Calculated properties

Ga1 K1 O2 [I-42d] / DFT (PBEsol) (remark: without LO-TO splitting) / top zone-centre optical mode: 745 cm-1
Ca1 Sr2 Zn3 [P4/mmm] / SevenNet-0 (machine-learned potential) (remark: without LO-TO splitting) / top zone-centre optical mode: 147 cm-1
Au2Cu2SnIn [I4mm] / hybrid DFT (HSE06) (remark: without LO-TO splitting) / top zone-centre optical mode: 171 cm-1
As1 Au1 Sb1 [P3m1] / hybrid DFT (HSE06) (remark: without LO-TO splitting) / top zone-centre optical mode: 135 cm-1